Within r2SCAN+U, Li2FeAlO4 in No. 82 is found to have a bulk modulus of 96 GPa.